## CuZnPS4 (I-4), temperature: 300, doping: 19
r²SCAN's bands with HSE06's correction to the gap (without spin-orbit coupling) results
calculated bandgap used in the calculation (negative if the bands overlap): 3.33 eV

## In2HfCl6 (Fm-3m), temperature: 600, doping: 21
r²SCAN's bands with HSE06's correction to the gap (without spin-orbit coupling) results
calculated bandgap used in the calculation (negative if the bands overlap): 4.11 eV

## zinc blende ZnS, temperature: 900, doping: 20
r²SCAN's bands with HSE06's correction to the gap (without spin-orbit coupling) results
calculated bandgap used in the calculation (negative if the bands overlap): 3.28 eV

## AlGeTe3 (R-3), temperature: 300, doping: 19
r²SCAN's bands with HSE06's correction to the gap (without spin-orbit coupling) results
calculated bandgap used in the calculation (negative if the bands overlap): 1.70 eV

## KLiS (P4/nmm), temperature: 300, doping: 19
r²SCAN's bands with HSE06's correction to the gap (without spin-orbit coupling) results
calculated bandgap used in the calculation (negative if the bands overlap): 4.15 eV